DFT results

D022 TaNi₃, at 600 K by r2SCAN -> median phonon MFP for thermal transport 11 nm, median velocity of the phonons responsible for heat conduction 2.6 km s⁻¹, thermal-conductivity-weighted median phonon lifetime 4.6 ps
wurtzite-derived BeSiN₂, at 300 K by r2SCAN -> median phonon MFP for thermal transport 190 nm, median velocity of the phonons responsible for heat conduction 6.8 km s⁻¹, thermal-conductivity-weighted median phonon lifetime 27 ps
potassium vanadium sulfide (K₃VS₄) (Pnma), at 300 K by r2SCAN+rVV10 -> median phonon MFP for thermal transport 3.2 nm, median velocity of the phonons responsible for heat conduction 1.7 km s⁻¹, thermal-conductivity-weighted median phonon lifetime 2.0 ps
Ba₄Ga₂Te₂S₅ (P4/mbm), at 300 K by r2SCAN+rVV10 -> median phonon MFP for thermal transport 36 nm, median velocity of the phonons responsible for heat conduction 2.1 km s⁻¹, thermal-conductivity-weighted median phonon lifetime 14 ps
titanium tin sulfide (TiSnS₃) (Pnma), at 300 K by r2SCAN+rVV10 -> median phonon MFP for thermal transport 13 nm, median velocity of the phonons responsible for heat conduction 1.9 km s⁻¹, thermal-conductivity-weighted median phonon lifetime 6.1 ps
AgGaAl4S8 (P-42m), at 300 K by r2SCAN -> median phonon MFP for thermal transport 17 nm, median velocity of the phonons responsible for heat conduction 2.1 km s⁻¹, thermal-conductivity-weighted median phonon lifetime 8.3 ps
manganese tantalum selenide (MnTa₂Se₄) (C2/m), at 600 K by r2SCAN -> median phonon MFP for thermal transport 10 nm, median velocity of the phonons responsible for heat conduction 2.1 km s⁻¹, thermal-conductivity-weighted median phonon lifetime 4.9 ps
wurtzite InP, at 600 K by r2SCAN+rVV10 -> median phonon MFP for thermal transport 200 nm, median velocity of the phonons responsible for heat conduction 2.4 km s⁻¹, thermal-conductivity-weighted median phonon lifetime 94 ps